Sc6Al2CN (Fm-3m), neutral Sc-on-Al antisite, 40-atom cell by HSE03 -> mean density of states in a window of roughly ±0.4 eV centred on E_F 0.385 states/eV per atom
N2Ti4Zr (No. 166), point defect W_Ti (site 2 of 2), 1 in 16 by OFR2 -> mean density of states in a window of roughly ±0.4 eV centred on E_F 0.881 states/eV per atom
CaZn4Ge3 (P4/mmm), As substituting for Ge (8-fold site), 1 in 12 by HSE06 hybrid DFT -> mean density of states in a window of roughly ±0.4 eV centred on E_F 0.146 states/eV per atom
Cu2ZnAsS4 (I-42m) by DFT-LDA -> mean density of states in a window of roughly ±0.4 eV centred on E_F 0.329 states/eV per atom
anti-rutile NTi2 by TM -> mean density of states in a window of roughly ±0.4 eV centred on E_F 0.495 states/eV per atom
Mg2LaSi2 (P4/mmm), neutral Si interstitial, 40-atom cell by DFT (PBEsol) -> mean density of states in a window of roughly ±0.4 eV centred on E_F 0.350 states/eV per atom
Cu8Mg3Y (No. 8), point defect Ag_Cu (site 1 of 4), 1 in 24 by HSE06 hybrid DFT -> mean density of states in a window of roughly ±0.4 eV centred on E_F 0.381 states/eV per atom
Mn5Si3-type Si3Zr5, point defect Pt_Si, 1 in 12 by HSE12s -> mean density of states in a window of roughly ±0.4 eV centred on E_F 0.483 states/eV per atom
C3GeSi12 (No. 8), point defect B_C (site 1 of 3), 1 in 6 by GFN1-xTB (tight binding) -> mean density of states in a window of roughly ±0.4 eV centred on E_F 0.143 states/eV per atom
Cu3S4Sb (No. 31) by r2SCAN-L -> mean density of states in a window of roughly ±0.4 eV centred on E_F 0.321 states/eV per atom
FeO6Sr2Ta (No. 225), point defect F_O, 1 in 24 by DFT (PBEsol) (remark: not the ground state) -> mean density of states in a window of roughly ±0.4 eV centred on E_F 0.194 states/eV per atom, degree of spin polarisation around E_F -67.45 %, total magnetic moment per cell 18.98 Bohr magnetons, highest spin moment of any atom 3.820 Bohr magnetons
1T-S2V, point defect Te_V, 11.1% Te by mBEEF -> mean density of states in a window of roughly ±0.4 eV centred on E_F 0.352 states/eV per atom, degree of spin polarisation around E_F 68.68 %, total magnetic moment per cell 8.788 Bohr magnetons, highest spin moment of any atom 1.424 Bohr magnetons